Calculated properties

Within binary-encounter-Bethe (BEB) theory on Hartree-Fock orbitals with an ωB97M-V threshold, gaseous Zn(NEtMe)2 (name: bis(ethylmethylamido)zinc) (remark: not checked against measurements) is found to have a total EI cross section (50 eV) of 22.2 Å², a total EI cross section (70 eV) of 23.7 Å², a total EI cross section (100 eV) of 23.3 Å², a total EI cross section (200 eV) of 19.0 Å², a total EI cross section (500 eV) of 11.5 Å² and a total EI cross section (1000 eV) of 7.09 Å².

Within r²SCAN, MoSi₂ in No. 139 (C11b, compression ∥ [100], all other σij = 0) is found to have a (V − V0)/V0 at 0.8% strain in compression of -0.5 %, a (V − V0)/V0 at 2% strain in compression of -1.2 %, a (V − V0)/V0 at 4% strain in compression of -2.4 %, a (V − V0)/V0 at 6% strain in compression of -3.6 %, a (V − V0)/V0 at 8% strain in compression of -4.8 % and a (V − V0)/V0 at 10% strain in compression of -5.7 %.

Within r²SCAN, the 13 O atoms (those within 4 Å of the defect) at an O vacancy (charge 0; the missing O was bonded to 2 In and 1 Ga; nearest metals Ga at 1.7 Å, In at 1.9 Å, In at 2.7 Å, In at 3.5 Å and In at 3.6 Å) in InGaZnO₄ with an amorphous structure (remark: not checked against measurements; a learned potential made the glass) is found to have a mean O 1s binding energy shift in the initial-state approximation, relative to the same atoms without the defect of -0.02 eV.

A defect pair of P incorporated on the Si sublattice and P incorporated on the Si sublattice in α-quartz SiO₂ in No. 154 (charge +1, spin 1/2, about C1 symmetry, nucleus: P with 4 O at 1.56 to 1.93 Å, part of the defect and with the most spin) was studied in HSE06 (remark: this charge is never the stable one; the isotropic part lacks core polarization), where its A_iso(³¹P) equals 3665 MHz and its dipolar ³¹P hyperfine coupling T (A∥ = A_iso + 2T) equals 157 MHz.

the gas-phase dissociative ionization e⁻ + LaH(vinyl)2 → La(vinyl)2⁺ + H + 2 e⁻ was studied in CCSD(T)//ωB97X-D3(BJ) (remark: not checked against measurements), where its thermodynamic energy threshold E_thr at 0 K equals 7.77 eV.

Within harmonic transition-state theory on rev-vdW-DF2, the bond-breaking step that turns adsorbed CH₃CNCH₃ into adsorbed CH₃CNCH₂ plus hydrogen adatom on Al/Ir-terminated IrAl(110) (remark: this method missed its lab check on barriers; a stray imaginary mode, so a lower structure may lie near) is found to have a log10(kf/s⁻¹) at 200 °C of 2.1, a log10(kf/s⁻¹) at 300 °C of 4.0, a log10(kf/s⁻¹) at 400 °C of 5.4 and a log10 of the site-normalized backward rate constant in s⁻¹ at unit coverages, 300 °C of 7.0.

Within ωB97M-V/C-PCM//B3LYP-D4, the aqueous cleavage of the Si-O bond of Si(OH)2-O in the ring Si(OH)2O(Si(OH)2O) (a cluster model of strained SiO2) by water (helped by H3PO4) (plus 3 explicit H2O, etchant conc. 1 M, proceeding associatively) (remark: this method missed its lab check) is found to have a Gibbs free energy of the reactant complex relative to the separated reactants at 25 °C of 28.7 kJ/mol, a ΔG_TS1 relative to the sum of the isolated reactants (Si–O bond making, T = 25 °C) of 35.8 kJ/mol, a ΔG(INT1, adduct) at 25 °C relative to separated reactants of 13.6 kJ/mol, a ΔG of the second intermediate vs. separated reactants (adduct, 25 °C) of 37.2 kJ/mol and a relative Gibbs energy of the post-reaction complex (25 °C, separated reactants as zero) of -74.1 kJ/mol.

Within rev-vdW-DF2, *RuF₅ + *AlH₂ → *RuF₄ + *AlH₂F on Al-terminated RuAl(100) is found to have a dTS(Ru-F), breaking bond of 2.78 Å, a F···Al distance in the TS geometry (bond making) of 3.93 Å, a rigid-slab imaginary frequency at the first-order saddle point, given as a positive number of 182 cm^-1, a Bader charge on the adsorbate in the transition state (net) of -4.00 e and a ΔZPE‡ (forward) of -0.04 eV.

Within r²SCAN, orthorhombic Pca2_1 HfO₂ with Al and Ce on 6.25% and 3.12% of the cation sites and compensating V_O on 1.56% of the O sites (mechanically free, single Hf₂₉Al₂CeO₆₃ SQS, monodomain, long axis as 1, polarization as 3, sign of P taken from the fluorite reference) (remark: not checked against measurements) is found to have a stiffness matrix element C11 of 333 GPa, a stiffness matrix element C22 of 395 GPa, a stiffness matrix element C33 of 386 GPa, a stiffness matrix element C23 of 132 GPa, a stiffness matrix element C13 of 102 GPa and a stiffness matrix element C12 of 135 GPa.

The band of the bend of SiH bonded to Ge and two Si (2 modes per cell) at the reacting site before the step Cl* + H* → HCl(g) (at two bonded surface atoms (Si-Cl and Ge-H)) on H/Si(110) (H-capped everywhere but the reacting site) (in-plane cell area of 1.3 nm²) was studied in GGA-PBEsol (remark: not checked against measurements; rough, from few k-points), where its IR intensity per cell summed over both in-plane directions equals 630 km/mol.

a free-standing (001) slab of tetragonal (P42/nmc) HfO₂ with 6 cation layers (indexed with a = 3.6 Å, b = 3.6 Å, c = 5.2 Å, coverage of 4 H₂O per 25 Å² on each surface) was studied in LDA on r2SCAN+rVV10 geometries (remark: not checked against measurements; the film left that phase as it relaxed, and what it became depends on the search; some molecules are loosely bound and turn easily; sensitive to the arrangement of H), where its absolute electrostatic potential energy difference between the vacuum regions on either side of the slab equals 1.29 eV.

Within PBE0-D3(BJ)//ωB97X-D3(BJ), gaseous ZrF4(thf) (name: tetrafluoro(tetrahydrofuran)zirconium) (remark: not checked against measurements; the ion is at best metastable; a dipole-bound anion wouldn't show in this basis) is found to have an adiabatic electron affinity (EA_a) of -0.16 eV.

Within HSE06 + Boltzmann transport with a constant relaxation time, La₂Ir₃Ge₅ in No. 72 (r2SCAN cell and atomic positions, with b > a > c) (remark: the same calculation in r2SCAN missed its lab check on Hall coefficients for a constant mean free path) is found to have a weak-field ordinary Hall coefficient at 295 K with the magnetic field along the a axis of 4.40 ×10⁻¹⁰ m³/C, an ordinary low-field Hall coefficient RH for B ∥ b at 295 K (negative for electrons) of -3.02 ×10⁻¹⁰ m³/C, a RH (ordinary, B → 0, B ∥ c, T = 295 K, negative if electron-like) of 15.4 ×10⁻¹⁰ m³/C and an ordinary RH at 295 K (low-field limit, directional average, negative if electron-like) of 5.61 ×10⁻¹⁰ m³/C.

Within ωB97M-V//ωB97X-D3(BJ), Br⁺ elimination from YBr₂(NH₂)⁺ in vacuum to yield YBr(NH₂) (remark: not checked against measurements) is found to have a dissociation energy (T = 0 K) of 7.36 eV.

A Ga atom (bonded to 4 O; 3.08 Å from the defect) at interstitial H (charge +1; as a hydroxyl; nearest metals In at 2.6 Å, In at 2.8 Å, In at 2.8 Å, In at 3.0 Å and Ga at 3.1 Å) in non-crystalline In–Ga–Zn oxide with [In]:[Ga]:[Zn] = 2:1:1 was studied in r²SCAN (remark: such values missed their lab check; a learned potential made the glass), where its C_Q(⁷¹Ga) equals 20.4 MHz and its EFG tensor asymmetry equals 0.74.

A C atom (bonded to 2 H, C and Al) of intact adsorbed AlEt3 on bare Ir(111) surface (adsorbed at an areal density of 0.98/nm²) was studied in r2SCAN ΔSCF on r2SCAN+rVV10 geometries (remark: not checked against measurements; partly dissociated, with a bond stretched by over 18%), where its core-level C 1s binding-energy shift (relative to C bonded to 2 H, C and Al in gaseous AlEt3, after adding the adsorbate-free surface's work function) equals -0.50 eV, its initial-state part of the C 1s shift (relative to C bonded to 2 H, C and Al in gaseous AlEt3, after adding the adsorbate-free surface's work function) equals 1.36 eV and its final-state (screening) part of the C 1s shift (relative to C bonded to 2 H, C and Al in gaseous AlEt3, after adding the adsorbate-free surface's work function) equals -1.86 eV.